Simulation summary

InGaZnO4 with an amorphous structure, O atom (neighbours Ga at 1.84 Å (which has 4 O), Ga at 1.89 Å (3 O), Zn at 1.92 Å (5 O); 2.82 Å from the defect) at an O vacancy (charge +1; the missing O was bonded to 1 In and 3 Ga; nearest metals Ga at 2.0 Å, Ga at 2.3 Å, Ga at 2.4 Å, In at 2.5 Å and Ga at 3.7 Å) by HSE06 on r2SCAN geometries (remark: not checked against measurements; a learned potential made the glass; it may ionize in a larger cell; this form is never the stable one in HSE06) → Fermi contact coupling A_iso of ¹⁷O -65.7 MHz, principal value of A(¹⁷O) with the smallest magnitude -57.7 MHz, ¹⁷O hyperfine tensor eigenvalue of second-largest magnitude -58.2 MHz, principal ¹⁷O HFCC (largest in magnitude) -81.1 MHz
a-In–Ga–Zn–O with cation ratio In:Ga:Zn = 2:3:1, O atom (neighbours Ga at 1.84 Å (which has 3 O), Ga at 1.88 Å (4 O), In at 2.48 Å (6 O); 3.01 Å from the defect) at an O vacancy (charge +1; the missing O was bonded to 1 In and 2 Ga; nearest metals Ga at 1.8 Å, In at 2.3 Å, Ga at 2.6 Å, Ga at 3.4 Å and Ga at 3.8 Å) by LAK on r2SCAN geometries (remark: not checked against measurements; a learned potential made the glass; this form is never the stable one in HSE06) → Fermi contact coupling A_iso of ¹⁷O -48.2 MHz, principal value of A(¹⁷O) with the smallest magnitude -35.4 MHz, ¹⁷O hyperfine tensor eigenvalue of second-largest magnitude -35.6 MHz, principal ¹⁷O HFCC (largest in magnitude) -73.6 MHz
amorphous In-Ga-Zn oxide (In:Ga:Zn = 4:2:3), O atom (neighbours Ga at 1.83 Å (which has 3 O), In at 2.11 Å (6 O), In at 2.14 Å (4 O); 2.7 Å from the defect) at an O vacancy holding one H (charge 0; as H on metal; the missing O was bonded to 1 In, 1 Ga and 2 Zn; nearest metals In at 1.7 Å, In at 2.2 Å, In at 2.3 Å, Zn at 2.9 Å and Ga at 3.4 Å) by HSE06 on r2SCAN geometries (remark: not checked against measurements; a learned potential made the glass; this form is never the stable one in HSE06) → Fermi contact coupling A_iso of ¹⁷O -34.6 MHz, principal value of A(¹⁷O) with the smallest magnitude -27.1 MHz, ¹⁷O hyperfine tensor eigenvalue of second-largest magnitude -27.3 MHz, principal ¹⁷O HFCC (largest in magnitude) -49.3 MHz
amorphous In-Ga-O with In:Ga = 1:1, O atom (neighbours Ga at 1.91 Å (which has 5 O), In at 2.10 Å (4 O), In at 2.22 Å (6 O), In at 2.31 Å (6 O); 3.32 Å from the defect) at an O vacancy (charge +1; the missing O was bonded to 1 In and 2 Ga; nearest metals Ga at 1.7 Å, In at 1.9 Å, Ga at 2.6 Å, Ga at 3.3 Å and In at 3.4 Å) by HSE06 on r2SCAN geometries (remark: not checked against measurements; a learned potential made the glass; this form is never the stable one in HSE06) → Fermi contact coupling A_iso of ¹⁷O -23.2 MHz, principal value of A(¹⁷O) with the smallest magnitude -12.9 MHz, ¹⁷O hyperfine tensor eigenvalue of second-largest magnitude -13.0 MHz, principal ¹⁷O HFCC (largest in magnitude) -43.5 MHz
a-In–Ga–Zn–O with cation ratio In:Ga:Zn = 5:1:3, O atom (neighbours Ga at 1.86 Å (which has 4 O), In at 2.09 Å (4 O), In at 2.37 Å (6 O), In at 2.43 Å (6 O); 3.34 Å from the defect) at an O vacancy (charge +1; the missing O was bonded to 4 In; nearest metals In at 2.0 Å, In at 2.4 Å, In at 2.6 Å, In at 2.6 Å and Zn at 3.3 Å) by HSE06 on r2SCAN geometries (remark: not checked against measurements; a learned potential made the glass; it may ionize in a larger cell) → Fermi contact coupling A_iso of ¹⁷O -61.7 MHz, principal value of A(¹⁷O) with the smallest magnitude -49.8 MHz, ¹⁷O hyperfine tensor eigenvalue of second-largest magnitude -50.1 MHz, principal ¹⁷O HFCC (largest in magnitude) -85.2 MHz
amorphous In-Ga-Zn oxide (In:Ga:Zn = 1:3:6), O atom (neighbours Zn at 1.90 Å (which has 4 O), Zn at 1.94 Å (4 O), Zn at 1.99 Å (4 O), Zn at 2.27 Å (4 O); 2.21 Å from the defect) at an O vacancy (charge +1; the missing O was bonded to 1 Ga and 3 Zn; nearest metals Zn at 1.7 Å, Zn at 2.0 Å, Zn at 2.6 Å, Ga at 2.7 Å and Ga at 3.4 Å) by HSE06 on r2SCAN geometries (remark: not checked against measurements; a learned potential made the glass; this form is never the stable one in HSE06) → Fermi contact coupling A_iso of ¹⁷O -70.7 MHz, principal value of A(¹⁷O) with the smallest magnitude -62.9 MHz, ¹⁷O hyperfine tensor eigenvalue of second-largest magnitude -63.3 MHz, principal ¹⁷O HFCC (largest in magnitude) -86.0 MHz
amorphous Ga-Zn oxide (Ga:Zn = 5:1), O atom (neighbours Zn at 1.94 Å (which has 4 O), Ga at 1.96 Å (5 O), Ga at 2.06 Å (4 O), Zn at 2.16 Å (4 O); 3.0 Å from the defect) at an O vacancy holding two H (charge +1; as one H on metal and a hydroxyl; the missing O was bonded to 3 Ga; nearest metals Ga at 1.8 Å, Ga at 1.9 Å, Ga at 2.3 Å, Zn at 2.8 Å and Ga at 3.0 Å) by DFT-r2SCAN (remark: not checked against measurements; a learned potential made the glass; this form is never the stable one in HSE06) → Fermi contact coupling A_iso of ¹⁷O -86.0 MHz, principal value of A(¹⁷O) with the smallest magnitude -72.0 MHz, ¹⁷O hyperfine tensor eigenvalue of second-largest magnitude -73.0 MHz, principal ¹⁷O HFCC (largest in magnitude) -112 MHz
amorphous Ga2O3, O atom (neighbours Ga at 1.85 Å (which has 4 O), Ga at 1.96 Å (4 O), Ga at 2.07 Å (5 O); 2.6 Å from the defect) at an O vacancy (charge +1; the missing O was bonded to 3 Ga; nearest metals Ga at 1.7 Å, Ga at 2.3 Å, Ga at 3.1 Å, Ga at 3.3 Å and Ga at 3.6 Å) by DFT-r2SCAN (remark: not checked against measurements; a learned potential made the glass; this form is never the stable one in HSE06) → Fermi contact coupling A_iso of ¹⁷O -57.4 MHz, principal value of A(¹⁷O) with the smallest magnitude -48.1 MHz, ¹⁷O hyperfine tensor eigenvalue of second-largest magnitude -48.8 MHz, principal ¹⁷O HFCC (largest in magnitude) -75.3 MHz
amorphous Ga-Zn oxide (Ga:Zn = 2:1), O atom (neighbours Ga at 1.86 Å (which has 4 O), Ga at 1.86 Å (4 O), Ga at 1.99 Å (4 O); 2.73 Å from the defect) at an O vacancy (charge +1; the missing O was bonded to 2 Ga and 1 Zn; nearest metals Zn at 1.6 Å, Ga at 1.7 Å, Ga at 3.1 Å, Ga at 3.3 Å and Ga at 3.3 Å) by LAK on r2SCAN geometries (remark: not checked against measurements; a learned potential made the glass; this form is never the stable one in HSE06) → Fermi contact coupling A_iso of ¹⁷O -115 MHz, principal value of A(¹⁷O) with the smallest magnitude -106 MHz, ¹⁷O hyperfine tensor eigenvalue of second-largest magnitude -106 MHz, principal ¹⁷O HFCC (largest in magnitude) -134 MHz
amorphous In-Zn-O with In:Zn = 1:2, O atom (neighbours Zn at 1.97 Å (which has 4 O), Zn at 2.02 Å (4 O), Zn at 2.03 Å (4 O), In at 2.10 Å (4 O); 3.08 Å from the defect) at an O vacancy (charge +1; the missing O was bonded to 1 In and 3 Zn; nearest metals Zn at 1.7 Å, In at 1.8 Å, Zn at 2.2 Å, Zn at 2.7 Å and In at 3.2 Å) by LAK on r2SCAN geometries (remark: not checked against measurements; a learned potential made the glass; it may ionize in a larger cell; this form is never the stable one in HSE06) → Fermi contact coupling A_iso of ¹⁷O -68.0 MHz, principal value of A(¹⁷O) with the smallest magnitude -54.0 MHz, ¹⁷O hyperfine tensor eigenvalue of second-largest magnitude -54.0 MHz, principal ¹⁷O HFCC (largest in magnitude) -96.0 MHz
a-In–Ga–Zn–O with cation ratio In:Ga:Zn = 1:1:2, O atom (neighbours Zn at 1.86 Å (which has 3 O), Zn at 2.06 Å (5 O), Zn at 2.08 Å (4 O), Zn at 2.18 Å (4 O); 3.28 Å from the defect) at an O vacancy (charge +1; the missing O was bonded to 2 In and 2 Zn; nearest metals Zn at 2.0 Å, In at 2.1 Å, In at 2.3 Å, Zn at 2.5 Å and In at 3.2 Å) by DFT-r2SCAN (remark: not checked against measurements; a learned potential made the glass; this form is never the stable one in HSE06) → Fermi contact coupling A_iso of ¹⁷O -25.0 MHz, principal value of A(¹⁷O) with the smallest magnitude -17.9 MHz, ¹⁷O hyperfine tensor eigenvalue of second-largest magnitude -18.3 MHz, principal ¹⁷O HFCC (largest in magnitude) -38.7 MHz
amorphous In-Zn-O with In:Zn = 1:5, O atom (neighbours Zn at 1.89 Å (which has 3 O), Zn at 1.91 Å (4 O), In at 2.03 Å (4 O); 3.22 Å from the defect) at an O vacancy (charge +1; the missing O was bonded to 1 In and 3 Zn; nearest metals Zn at 1.3 Å, Zn at 1.7 Å, Zn at 2.3 Å, In at 2.6 Å and Zn at 3.3 Å) by HSE06 on r2SCAN geometries (remark: not checked against measurements; a learned potential made the glass; it may ionize in a larger cell; this form is never the stable one in HSE06) → Fermi contact coupling A_iso of ¹⁷O -22.1 MHz, principal value of A(¹⁷O) with the smallest magnitude -14.7 MHz, ¹⁷O hyperfine tensor eigenvalue of second-largest magnitude -15.3 MHz, principal ¹⁷O HFCC (largest in magnitude) -36.2 MHz
a-In–Ga–Zn–O with cation ratio In:Ga:Zn = 3:1:2, O atom (neighbours Zn at 2.00 Å (which has 4 O), Zn at 2.05 Å (4 O), In at 2.11 Å (5 O), In at 2.20 Å (5 O); 2.52 Å from the defect) at interstitial H (charge 0; as H on metal; nearest metals Zn at 1.9 Å, In at 2.1 Å, In at 2.4 Å, Zn at 2.8 Å and In at 3.3 Å) by LAK on r2SCAN geometries (remark: a learned potential made the glass; the structure isn't a minimum in HSE06; this form is never the stable one in HSE06) → Fermi contact coupling A_iso of ¹⁷O -29.3 MHz, principal value of A(¹⁷O) with the smallest magnitude -12.0 MHz, ¹⁷O hyperfine tensor eigenvalue of second-largest magnitude -12.3 MHz, principal ¹⁷O HFCC (largest in magnitude) -63.7 MHz
amorphous Ga-Zn-O with Ga:Zn = 1:1, O atom (neighbours Ga at 1.85 Å (which has 3 O), Ga at 1.90 Å (4 O), Zn at 1.96 Å (4 O); 3.06 Å from the defect) at an O vacancy (charge +1; the missing O was bonded to 1 Ga and 3 Zn; nearest metals Ga at 1.8 Å, Zn at 2.1 Å, Zn at 2.7 Å, Ga at 2.8 Å and Zn at 3.1 Å) by LAK on r2SCAN geometries (remark: not checked against measurements; a learned potential made the glass; this form is never the stable one in HSE06) → Fermi contact coupling A_iso of ¹⁷O -46.2 MHz, principal value of A(¹⁷O) with the smallest magnitude -34.6 MHz, ¹⁷O hyperfine tensor eigenvalue of second-largest magnitude -34.9 MHz, principal ¹⁷O HFCC (largest in magnitude) -69.1 MHz
amorphous Ga-Zn oxide (Ga:Zn = 1:2), O atom (neighbours Ga at 1.81 Å (which has 3 O), Zn at 1.99 Å (5 O), Zn at 2.03 Å (3 O), Zn at 2.11 Å (4 O); 2.68 Å from the defect) at an O vacancy holding one H (charge 0; as H on metal; the missing O was bonded to 2 Ga and 1 Zn; nearest metals Zn at 1.6 Å, Ga at 1.8 Å, Zn at 3.0 Å, Ga at 3.0 Å and Zn at 3.4 Å) by LAK on r2SCAN geometries (remark: not checked against measurements; a learned potential made the glass; this form is never the stable one in HSE06) → Fermi contact coupling A_iso of ¹⁷O -37.6 MHz, principal value of A(¹⁷O) with the smallest magnitude -22.9 MHz, ¹⁷O hyperfine tensor eigenvalue of second-largest magnitude -23.3 MHz, principal ¹⁷O HFCC (largest in magnitude) -66.4 MHz
a-In–Ga–Zn–O with cation ratio In:Ga:Zn = 1:2:1, O atom (neighbours Ga at 1.83 Å (which has 3 O), In at 2.16 Å (5 O), In at 2.21 Å (6 O); 2.78 Å from the defect) at an O vacancy (charge +1; the missing O was bonded to 1 In, 1 Ga and 1 Zn; nearest metals Ga at 1.9 Å, In at 2.1 Å, Zn at 2.1 Å, Zn at 3.4 Å and Ga at 3.5 Å) by HSE06 on r2SCAN geometries (remark: not checked against measurements; a learned potential made the glass; this form is never the stable one in HSE06) → Fermi contact coupling A_iso of ¹⁷O -68.0 MHz, principal value of A(¹⁷O) with the smallest magnitude -48.0 MHz, ¹⁷O hyperfine tensor eigenvalue of second-largest magnitude -48.0 MHz, principal ¹⁷O HFCC (largest in magnitude) -107 MHz